K2 S8 Sn1 U3 (R3m, No. 160) | r²SCAN+rVV10 | ab-plane hole mass 5.7 m0
Mg5 Se4 Te1 (I-4m2, No. 119) | r²SCAN+rVV10 | ab-plane hole mass 0.50 m0